Calculated properties

According to r²SCAN+rVV10, Cl adsorbed on clean Pd(111), coverage 11.4 nm⁻² (cell area 0.79 nm²) (remark: a rebuilt layer, which a real surface needn't reach; from a provisional projection; its electronic state is in doubt; r2SCAN+rVV10's magnetism here may be an artefact) has an average Cl–Pd ICOHP of added Cl bonded to 2 Pd of -2.23 eV and an avg. Cl-Pd bond order from ICOBI, added Cl on 2 Pd of 0.37.